Calculated properties

amorphous InGaZnO4 with a low mass density of 5.53 g cm⁻³, O atom (bonded to 3 Ga; to 1 In and 3 Ga without the defect; 3.71 Å from the defect) at an O vacancy with one H 4.3 Å away (charge +1; as H on metal; the missing O was bonded to 3 Ga and 1 Zn; the metals nearest to the vacant site are Ga at 2.1 Å, Zn at 2.2 Å, Ga at 2.4 Å, Ga at 2.5 Å and Ga at 3.1 Å)
functional: LAK on r²SCAN geometries
remark: such values missed their lab check; a learned potential made the glass; the structure isn't a minimum in HSE06
¹⁷O C_Q: 4.37 MHz